With r²SCAN+rVV10, we obtain for KAg2InCl6 in R3 a 5p orbital population per In atom (occupied states) of 1.4, a 3p orbital population per Cl atom (occupied states) of 5.5 and a mean energy of the filled chlorine 3p states measured from the valence band edge of -2.84 eV.
With DFT-r2SCAN, we obtain for perovskite-type ErRh3B an unscreened intraband plasma energy of 3.66 eV, a position of the lowest plasmon resonance of 13.66 eV, an absorptance averaged over the solar spectrum in the opaque limit of 48 %, a daylight transmission at 10 nm thickness of 16 % and an average interband ε₂ between 800 and 2500 nm of 14.
Calculations on Sr2PtAu in Amm2 with DFT-r2SCAN yield a perceptual lightness L* of 72, an a* coordinate in CIELAB color space of 0.00, a CIE b* of 2 and a CIELAB chroma C* of 2.
With DFT-r2SCAN, we obtain for KSrScSi2O7 in P21/c an incompressibility of 98 GPa.
Calculations on CuIrSiS4 in Imma with DFT-r2SCAN yield a G of 68.1 GPa, an elastic modulus of 171 GPa, a transverse contraction ratio of 0.26, a mass per unit volume of 5.88 g/cm3, a bulk modulus (K) of 118 GPa and an A^U of 0.21.
Calculations on YPdGe2 in R-3m with DFT-r2SCAN yield an unscreened plasma frequency of 4.34 eV, a Fermi velocity vF (rms) of 6.95 ×10⁵ m/s, a product of resistivity and mean free path of 19.5 ×10⁻¹⁶ Ω m², a smallest principal plasma frequency of 4.25 eV, a ħω_p (max) of 4.51 eV and a ρλ product along the best axis of 18.9 ×10⁻¹⁶ Ω m².
With DFT-r2SCAN, we obtain for La2RhIr4Ge3 in P-4m2 a volume-specific absorption cross-section σ_abs/V of a small sphere in H₂O (400–700 nm) of 15 μm²/μm³ and a volume-specific absorption cross-section σ_abs/V of a small sphere in H₂O (700–1350 nm) of 4.5 μm²/μm³.
Calculations on Y2MgPd5Zn2 in P4/mbm with DFT-r2SCAN yield a ρλ figure of merit along the worst transport axis of 23.5 ×10⁻¹⁶ Ω m².